Relaxed structures from a DFT study of interstitial O near the interface of amorphous Al2O3 on amorphous InGaZn4O7

They can include metastable forms and reference structures, such as a clean host or a free molecule. Learned potentials proposed many of the starting structures, and made any amorphous part.

A periodic cell (Al104Ga22In22O311Zn88, charge -2), relaxed in HSE06:
547
Lattice="11 11 0 -11 11 0 0 0 25.5228" pbc="T T T"
Zn 3.557 4.383 0.016
Al -7.387 12.356 0.015
Al 3.637 12.354 0.006
Zn 3.578 15.393 0.034
Zn 0.561 1.354 0.177
O -2.437 7.767 0.166
Zn 0.566 12.351 0.163
O -5.497 14.866 0.172
O 5.524 14.882 0.156
O -2.421 18.77 0.173
Al -0.307 4.588 0.305
Al -0.3 15.597 0.313
Zn 2.26 17.962 0.323
Zn 2.244 6.979 0.363
Zn -0.483 7.901 0.417
Zn -5.919 8.629 0.37
Zn 5.099 8.639 0.36
Zn -0.464 18.909 0.426
Ga -4.356 11.503 0.507
Ga 6.663 11.501 0.479
O -3.985 9.738 0.573
O 7.021 9.733 0.557
In -3.427 5.826 0.659
In -3.407 16.837 0.67
O -7.81 8.833 0.754
O 3.21 8.849 0.771
O 3.01 5.61 1.41
O -4.998 7.208 1.414
O 6.013 7.212 1.417
Zn -2.381 13.31 1.413
Zn 8.636 13.28 1.413
O 2.995 16.617 1.413
O -7.055 12.875 1.675
O 3.97 12.864 1.662
O -0.549 1.55 1.824
O -0.566 12.558 1.805
O -3.215 3.962 2.041
O -0.111 4.471 2.085
O 0.881 7.596 2.096
In -3.256 8.445 2.104
In 7.755 8.462 2.104
O 6.886 12.349 2.086
O -4.124 12.362 2.114
O -3.234 14.986 2.054
O -0.125 15.489 2.084
O 0.851 18.609 2.087
In -5.282 14.192 2.273
In 5.732 14.192 2.251
Zn 4.475 6.511 2.38
Zn 4.457 17.523 2.377
O -2.376 6.566 2.515
O -2.364 17.582 2.547
Zn 1.376 5.693 2.56
Zn -8.647 8.907 2.601
Zn 2.382 8.897 2.612
Zn 1.354 16.714 2.551
Zn -0.316 10.9 2.767
Zn 10.746 10.895 2.825
O -1.459 9.34 2.944
O -9.306 10.697 2.979
O 1.664 10.688 3.007
Ga -7.942 11.961 3.035
Ga 3.055 11.967 3.006
O -1.469 20.37 2.96
Zn 0.352 2.798 3.145
Zn 0.328 13.814 3.135
O -6.124 15.869 3.322
O 4.864 15.868 3.288
Zn -0.509 18.707 3.545
In -2.054 4.819 3.612
Zn -0.476 7.702 3.551
O -7.213 7.921 3.604
O 3.791 7.895 3.624
O -4.04 9.577 3.633
O 6.952 9.571 3.634
In -2.077 15.828 3.647
O 2.178 13.455 3.739
O 2.194 2.455 3.792
O -6.584 11.026 3.824
O 4.393 11.005 3.788
Zn 6.308 11.628 3.833
Zn -4.673 11.647 3.875
O 5.573 13.528 4.315
O 1.969 5.463 4.435
Zn -5.721 8.938 4.443
Zn 5.299 8.901 4.441
O -5.418 13.536 4.378
O 1.943 16.478 4.426
In 3.441 3.86 4.648
Ga -2.369 9.983 4.596
Ga 8.632 10.002 4.606
O -0.776 14.447 4.64
In 3.404 14.867 4.614
O -0.77 3.409 4.665
Zn -5.254 5.717 4.822
O -0.75 11.142 4.782
O 10.269 11.16 4.795
O 0.949 8.396 4.873
Zn -5.237 16.686 4.87
O 0.91 19.39 4.855
O -1.032 6.304 4.966
O -1.06 17.324 5.017
Zn 2.628 7.296 5.108
Zn 1.038 10.358 5.085
Zn 2.596 18.325 5.065
O -3.425 5.016 5.233
Zn -10.043 10.312 5.344
O -3.418 15.991 5.311
O -3.343 11.365 5.411
O 7.658 11.415 5.356
O -4.653 7.372 5.54
O 6.351 7.355 5.564
In 0.386 4.856 5.722
Zn -6.741 11.496 5.704
Zn 4.244 11.482 5.668
In 0.38 15.829 5.732
O -2.055 8.602 5.774
O -2.087 19.632 5.803
Ga -2.875 6.838 5.875
Zn 9.433 12.545 5.936
Ga -2.875 17.848 5.916
O 4.618 15.634 6.041
O 2.39 11.227 6.129
Zn -1.596 12.371 6.108
In 6.445 14.2 6.14
O -6.36 15.609 6.107
O -5.975 9.735 6.194
O 5.028 9.722 6.168
O -8.585 11.266 6.202
In -4.544 14.179 6.241
In -0.232 8.004 6.609
O 1.786 14.555 6.644
In -0.266 18.924 6.596
O 1.787 3.623 6.701
O 3.23 18.733 6.828
O 3.25 7.671 6.888
Zn 6.578 10.807 6.896
O 5.343 12.457 6.937
Zn -4.418 10.773 6.956
O -5.649 12.436 7.031
Zn 1.551 1.695 7.07
Zn 1.525 12.608 7.082
O 8.237 13.511 7.102
O -2.811 13.404 7.215
Zn -5.638 8.14 7.254
Zn 5.358 8.152 7.274
Zn 2.82 9.589 7.335
O 0.537 6.195 7.396
Zn -8.154 9.602 7.414
O 0.549 17.162 7.402
O 0.751 20.502 7.415
O -0.274 1.454 7.596
O 0.823 9.428 7.585
O -2.336 6.845 7.689
O -0.273 12.382 7.672
O -2.257 17.87 7.728
Zn 4.649 16.099 7.932
Zn 4.659 5.116 7.989
O 6.252 15.076 8.098
O -4.787 14.986 8.239
Zn 2.317 17.801 8.22
Zn 2.254 6.913 8.341
O -4.306 9.527 8.426
O 6.748 9.567 8.372
O -5.484 6.737 8.54
O 5.615 6.723 8.541
Ga 1.971 14.791 8.508
Zn -1.224 2.839 8.584
Ga 1.938 3.895 8.556
Zn -6.764 12.222 8.616
Zn 4.279 12.19 8.576
Zn -1.225 13.778 8.656
Zn 0.073 21.817 8.65
Zn -3.741 5.659 8.8
Zn -0.854 5.674 8.822
O 3.874 10.269 8.803
Zn 0.172 10.746 8.844
Zn 7.114 13.485 8.766
O -7.18 10.339 8.93
O 2.562 13.085 8.862
O -8.45 13.182 8.928
Zn -3.925 13.352 8.899
Zn -3.706 16.564 8.869
Zn -0.785 16.69 8.938
O 3.066 5.209 9.125
In -2.639 8.489 9.139
In 8.316 8.481 9.123
O 3.07 16.134 9.051
O -2.298 4.421 9.338
O 0.338 4.039 9.421
O 0.386 15.012 9.384
O -2.228 15.403 9.371
O -1.559 10.18 9.458
O 9.517 10.09 9.65
O 5.901 12.38 9.733
O 2.361 18.771 9.84
O 2.155 7.865 9.987
Zn 5.719 10.262 10.043
O -5.305 12.397 9.966
O -0.747 7.06 10.117
Zn -5.239 10.249 10.103
O 8.68 13.03 10.12
O -2.351 12.969 10.192
O -0.54 18.104 10.245
O -9.858 10.986 10.288
O -3.52 7.08 10.374
Zn 5.563 7.239 10.413
Zn -5.494 7.297 10.392
O -3.444 18.05 10.4
O 1.258 11.014 10.454
In 2.958 9.686 10.626
In -8.147 9.64 10.695
Ga 8.555 11.326 10.752
Ga -2.183 11.217 10.855
In -8.896 12.733 11.016
Ga 1.096 18.271 11.043
Ga -2.661 3.661 11.079
Ga 0.803 7.378 11.075
In 2.232 12.775 11.122
Zn 3.452 16.122 11.136
Zn 3.409 5.174 11.211
O 4.813 8.821 11.175
Ga -2.578 14.634 11.161
O -6.222 8.875 11.26
O -3.679 10.287 11.305
O 7.215 10.29 11.305
O 4.047 11.563 11.283
Ga 5.315 13.186 11.313
O 3.76 14.246 11.273
O 6.538 14.696 11.35
Zn 0.241 4.457 11.422
Ga -5.628 13.496 11.402
O -4.401 14.893 11.361
Zn 0.36 15.43 11.357
Zn -0.243 20.92 11.404
O -7.327 14.237 11.486
Zn -2.06 6.935 11.677
Zn -2.017 17.938 11.724
O -7.542 11.351 11.804
O -1.597 4.953 11.93
O -6.092 6.128 11.918
O -1.439 15.948 11.869
O 1.58 5.817 11.97
O 4.917 6.145 11.954
O 1.698 16.774 12.021
O 1.196 19.804 12.047
O 0.598 2.681 12.108
O 0.574 13.677 12.084
O 0.044 8.514 12.191
O 9.697 11.33 12.184
O -1.118 11.309 12.329
Zn 0.573 10.351 12.363
O 2.486 10.059 12.73
O -1.579 19.613 12.659
Zn -4.815 4.988 12.779
Zn -4.544 16.316 12.784
O -2.598 13.606 12.916
Zn -6.282 7.805 12.98
Zn 4.72 7.921 12.981
Zn -3.555 9.542 13.024
Zn 7.74 9.579 13.033
Al 3.875 11.259 13.049
Ga -0.848 1.854 13.068
O -2.528 2.671 13.057
O 5.587 12.474 13.096
O -5.422 12.645 13.133
Ga -0.874 12.992 13.138
O -2.43 7.965 13.284
Al -6.958 11.611 13.422
O 2.879 12.657 13.406
O -3.024 17.257 13.631
Zn 0.018 19.537 13.729
Al 1.962 6.154 13.809
O 2.968 7.577 13.75
Zn -1.345 16.353 13.829
Zn -1.949 4.662 13.866
O 2.992 18.557 13.866
Zn -0.584 8.294 14.028
Zn 4.222 13.968 13.98
Al 2.06 17.057 13.999
O 6.362 8.364 14.082
O -7.934 12.8 14.145
Ga 7.012 13.128 14.136
Ga -3.956 13.415 14.134
Zn 1.476 13.786 14.128
Zn -6.771 14.357 14.051
Zn 1.434 2.827 14.188
O -3.532 5.7 14.15
O -4.873 8.292 14.244
O 2.729 15.414 14.183
O 2.665 4.572 14.273
O 4.314 10.059 14.264
O -4.851 15.083 14.337
O 0.303 17.639 14.319
O 0.169 1.261 14.401
O -6.858 10.093 14.359
O 6.025 14.742 14.389
O -0.521 14.787 14.396
O -0.401 3.857 14.483
O 0.412 6.661 14.484
Al 2.609 9.17 14.508
O 0.111 12.366 14.505
O -3.901 10.619 14.637
O 7.23 10.681 14.63
O 0.82 9.647 14.665
Al -3.341 7.398 14.829
O 1.205 20.649 14.834
Al -8.173 8.962 14.914
Al -3.461 18.35 14.986
Al -5.333 9.763 15.323
Al 5.736 9.807 15.256
Al -10.633 11.04 15.566
Al 0.24 11.037 15.556
Al -4.705 5.059 15.704
O -1.903 7.968 15.802
O 7.83 12.848 15.824
O -3.299 12.875 15.784
O 4.054 13.774 15.927
O -2.021 18.885 15.858
O 9.743 10.434 16.011
Al -3.01 11.161 16.029
O 4.565 16.489 16.001
O 2.036 17.011 16.027
O 4.381 5.665 16.119
O -1.382 10.535 16.099
Al 8.134 11.144 16.051
O -6.453 14.221 16.111
Al -0.286 14.732 16.107
Al 3.074 15.296 16.077
Al -5.083 15.772 16.068
Al 0.376 17.625 16.137
Al -0.205 3.942 16.195
Al 2.97 4.453 16.189
Al 0.417 6.721 16.245
O 2.941 8.909 16.232
O 1.438 14.272 16.241
O -4.166 17.361 16.235
O 1.504 3.314 16.307
O 1.973 6.001 16.448
O -3.988 6.605 16.361
O -7.772 8.478 16.541
O -5.738 11.209 16.608
O 5.346 11.152 16.587
O -0.825 16.42 16.629
O -0.829 5.555 16.745
O 6.272 8.86 16.686
O -3.46 4.266 16.798
O -4.669 9.012 16.784
Al -1.227 9.015 17.004
O 0.981 11.515 16.994
O -10.054 11.589 17.047
O -3.582 15.152 16.983
Al -1.221 19.939 16.966
Al 4.774 12.74 17.097
Al -6.202 12.831 17.141
O 0.385 19.152 17.064
O 0.355 8.25 17.175
O -1.199 13.846 17.246
O -1.098 2.941 17.255
Al 3.575 17.367 17.351
Al -2.47 5.541 17.535
Al 1.655 12.987 17.489
Al -3.064 13.51 17.542
Al 7.998 13.659 17.452
Al -2.426 16.369 17.538
Al 1.6 2.057 17.571
Al 3.495 6.292 17.579
Al 2.025 8.81 17.665
Al 6.409 7.426 17.783
Al -4.558 7.554 17.847
O 7.725 10.888 17.765
O -3.332 11.102 17.8
Al 2.001 19.633 17.807
O 3.162 15.631 17.894
Al 6.058 10.198 17.971
Al -4.966 10.309 18.031
O 3.279 12.531 18.049
O -7.737 12.577 17.995
O 3.202 4.565 18.073
O 6.124 13.474 18.082
O -4.867 13.385 18.222
O -5.968 6.616 18.424
O 5.063 6.502 18.491
O 2.582 7.397 18.605
O -3.209 17.588 18.57
O 2.467 18.147 18.571
O -3.236 6.673 18.691
O -1.554 9.443 18.706
O -1.446 20.423 18.67
O -8.766 10.022 18.832
O 2.212 10.06 18.88
O 1.082 13.929 18.882
O 1.073 2.95 18.997
O 8.77 12.888 19.008
Al -0.84 3.103 19.091
O -1.91 4.579 19.081
O 5.979 8.79 19.085
O -5.013 8.882 19.14
O -2.223 12.919 19.135
Al -0.801 14.066 19.094
O -1.801 15.583 19.097
Al 8.933 11.125 19.201
O 5.111 11.131 19.326
Al -2.084 11.153 19.26
Al 3.34 11.329 19.303
Al -7.685 11.353 19.259
O -5.928 11.182 19.378
Al 2.506 15.133 19.427
Al 2.539 4.143 19.622
Al 5.713 14.118 19.66
Al -5.247 14.095 19.76
O -4.567 4.694 20.045
O 1.168 5.371 20.027
Al -5.797 5.953 20.049
O 1.174 16.27 20.035
Al 5.231 5.915 20.129
Al -0.982 8.492 20.07
O 3.933 14.116 20.117
O -4.515 15.675 20.106
Al -2.797 16.619 20.146
O 0.764 19.391 20.147
Al -0.962 19.49 20.062
Al -2.83 5.638 20.173
O 0.738 8.427 20.213
O -7.025 14.058 20.215
Al 2.04 7.052 20.293
O -0.325 11.261 20.28
O 10.69 11.272 20.262
Al 2.081 17.932 20.297
Al -9.813 10.135 20.415
Al 1.18 10.16 20.427
O -1.573 6.95 20.505
O -1.649 17.991 20.468
Al -5.952 8.643 20.598
Al 5.061 8.635 20.579
O -3.241 10.813 20.591
O 7.785 10.816 20.555
O 3.591 16.602 20.627
O 3.606 5.563 20.664
Al 6.132 11.348 20.842
O -8.55 11.398 20.796
O 2.451 11.424 20.831
O -0.529 3.095 20.942
Al -4.888 11.333 20.89
O -0.44 14.031 20.937
O -7.678 8.332 20.967
O 3.342 8.346 21.003
O 5.916 13.075 21.091
O -5.135 7.157 21.196
O 5.874 7.159 21.224
O -5.016 13.064 21.19
Al 0.511 4.464 21.372
Al 0.595 15.368 21.406
Al -0.249 1.478 21.629
O -1.489 9.178 21.649
O -1.465 20.184 21.637
O -5.693 9.979 21.69
O 5.326 9.993 21.653
Al -0.244 12.435 21.675
Al 4.29 13.632 21.833
Al -6.631 13.591 21.904
O 2.109 3.834 21.986
O -2.68 5.58 22.037
O 2.196 14.774 22.046
O -2.619 16.55 22.023
O 1.846 6.665 22.126
O 1.842 17.625 22.114
Al -1.96 7.317 22.198
Al -2.578 10.49 22.241
Al 8.441 10.507 22.211
Al -1.966 18.296 22.184
O -10.035 10.057 22.364
O 0.939 10.104 22.396
Al 3.266 5.343 22.494
O -1.755 12.139 22.539
O 9.261 12.147 22.516
Al 3.296 16.335 22.486
Al -8.648 11.313 22.576
Al 2.354 11.332 22.606
Al -8.024 8.062 22.727
Al 2.993 8.065 22.754
O -7.021 12.125 22.789
O 3.981 12.157 22.776
O 4.727 15.079 22.813
O 1.084 1.633 22.882
O -0.249 4.882 22.934
O 1.075 12.635 22.944
O -6.289 15.067 22.856
O -0.203 15.818 22.946
O -3.363 7.948 23.015
O 7.649 7.917 23.027
O -4.151 11.312 23.026
O 6.859 11.342 22.978
Al -5.016 7.215 23.08
Al 5.983 7.216 23.1
O -6.783 6.831 23.157
O 4.219 6.816 23.181
Al -2.059 4.614 23.331
O -0.562 7.517 23.299
Al -2.033 15.588 23.334
O -0.557 18.49 23.261
Al -0.373 9.322 23.39
Al -5.926 10.546 23.405
Al 5.085 10.574 23.367
O -3.44 14.387 23.413
O 7.562 14.388 23.395
Al -0.372 20.301 23.358
O -7.733 9.835 23.48
O 3.272 9.85 23.484
Al 7.922 12.672 23.535
Al 0.823 6.375 23.638
Al -3.098 12.664 23.552
Al 0.828 17.357 23.63
Al 1.633 3.275 23.713
Al 1.655 14.283 23.758
O -2.021 9.955 23.905
O 8.977 9.952 23.876
Al -4.951 15.221 24.027
Al 6.048 15.22 23.996
O 2.267 5.087 24.066
O -5.24 8.863 24.101
O 5.767 8.873 24.08
O 2.293 16.103 24.08
O -4.465 5.882 24.22
O 1.947 7.875 24.219
O -4.461 16.88 24.239
O 1.934 18.869 24.19
Al 7.72 8.893 24.545
Al -3.297 8.9 24.555
O -8.008 13.735 24.729
O 3.018 13.746 24.752
O 0.372 3.166 25.041
Al -8.882 9.569 24.98
Al 2.129 9.576 24.997
O -1.922 4.761 25.11
O 0.31 9.541 25.104
O -5.955 11.406 25.094
O 5.066 11.413 25.065
O 0.399 14.176 25.08
O -1.915 15.754 25.112
O 0.301 20.533 25.07
O -2.99 12.484 25.276
O 8.038 12.475 25.256
O 0.358 6.157 25.412
O 0.357 17.161 25.4
O -8.829 11.326 25.452
O 2.188 11.33 25.472
